- Hg3CdO4 (R-3m), (10-14) surface: r2SCAN+rVV10 vacuum work function 5.05 eV